Computed values

Compound	Space group	Case	Theory	Result
InGaS2	-	sheet	HSE06@PBE	ionization potential (IP) 6.90 eV
full-Heusler Co2MnSi	-	(110) facet, t_film = 7.9 Å	GGA-PBEsol	D(E) averaged from about 0.2 eV below to about 0.2 eV above E_F 0.702 states/eV per atom; spin polarization near the Fermi level 16.78 %; largest local magnetic moment (spin contribution) 3.356 μB
Na2Mn3O7	P-1	H substituting for O (site 5 of 7), 1 in 14	PBE+rVV10L	total spin moment m_s of the cell 19 μB; largest local magnetic moment (spin contribution) 3.291 μB
Al2Ga2GeO8	#12	(001) facet, t_film = 7.6 Å	MS2	E_vac − E_CBM 5.27 eV